First-principles data

## AlBaGe [P6₃/mmc]
r2SCAN+rVV10 results
net magnetic moment μ: 0.00 μB/atom

## PaOs2 [I-42d]
r2SCAN meta-GGA results
net magnetic moment μ: 0.00 μB/atom

## C₂ErMo [Pnma]
r2SCAN meta-GGA results
remark: 4f moments left out
net magnetic moment μ: 0.00 μB/atom

## C₃Ta₄Ti [R3̄m]
r2SCAN meta-GGA results
net magnetic moment μ: 0.00 μB/atom

## Au₂RbZn₃ [P6/mmm]
r2SCAN meta-GGA results
net magnetic moment μ: 0.00 μB/atom

## monoclinic AsGe [C2/m]
r2SCAN+rVV10 results
net magnetic moment μ: 0.00 μB/atom

## wurtzite TeZn [P6₃mc]
r2SCAN meta-GGA results
net magnetic moment μ: 0.00 μB/atom

## Te₃Tl₂ [C2/c]
r2SCAN+rVV10 results
net magnetic moment μ: 0.00 μB/atom

## Ag₂Te₃ [P2₁2₁2]
r2SCAN+rVV10 results
net magnetic moment μ: 0.00 μB/atom

## Os₃RhSi₄ [Im3̄m]
r2SCAN meta-GGA results
remark: the magnetic order is undecided
net magnetic moment μ: 0.00 μB/atom

## K₃O₄V [I4̄3m]
r2SCAN+rVV10 results
net magnetic moment μ: 0.00 μB/atom

## NaBiS2 [P4/nmm]
r2SCAN+rVV10 results
net magnetic moment μ: 0.00 μB/atom

## AgNaS [P4/nmm]
r2SCAN meta-GGA results
net magnetic moment μ: 0.00 μB/atom

## InLiO₆Si₂ [C2/c]
r2SCAN meta-GGA results
net magnetic moment μ: 0.00 μB/atom

## BrCuHgSe [Pmma]
r2SCAN+D4 results
net magnetic moment μ: 0.00 μB/atom

## Be₂Os [Fd3̄m]
DFT (PBEsol) results
net magnetic moment μ: 0.00 μB/atom

## tetragonal double perovskite GaO₆SbSr₂
r2SCAN meta-GGA results
net magnetic moment μ: 0.00 μB/atom

## Ba₃CaMoO₇ [Cmcm]
r2SCAN meta-GGA results
net magnetic moment μ: 0.00 μB/atom

## CuGaGeTe4 [I-4]
r2SCAN+rVV10 results
net magnetic moment μ: 0.00 μB/atom

## LiLaMg2 [P4/mmm]
DFT (PBEsol) results
net magnetic moment μ: 0.00 μB/atom

## CuLaO₃ [Pnma]
r2SCAN meta-GGA results
net magnetic moment μ: 0.40 μB/atom

## Pd₂Sn₂ThY [P3m1]
r2SCAN meta-GGA results
net magnetic moment μ: 0.00 μB/atom

## B₃K₂NaO₆ [C2/c]
r2SCAN meta-GGA results
net magnetic moment μ: 0.00 μB/atom

## CsSeTl [P6₃mc]
r2SCAN meta-GGA results
net magnetic moment μ: 0.00 μB/atom

## Cl₂PbZr [P6̄m2]
optB86b-vdW results
net magnetic moment μ: 0.00 μB/atom

## BF₆K₂Na [I4̄2m]
r2SCAN meta-GGA results
net magnetic moment μ: 0.00 μB/atom

## CdBr₂·H₂O [Pnma]
r2SCAN+rVV10 results
net magnetic moment μ: 0.00 μB/atom

## F₆GaLi₃ [C2/m]
r2SCAN meta-GGA results
net magnetic moment μ: 0.00 μB/atom

## OPb [R3̄]
DFT (PBE) results
net magnetic moment μ: 0.00 μB/atom

## Ac₂Se₃SnTe₄ [Ama2]
r2SCAN+rVV10 results
net magnetic moment μ: 0.00 μB/atom

## rock-salt BaS
vdW-DF-cx results
net magnetic moment μ: 0.00 μB/atom

## MoNbS₄ [P6̄m2]
vdW-DF3-opt2 results
net magnetic moment μ: 0.00 μB/atom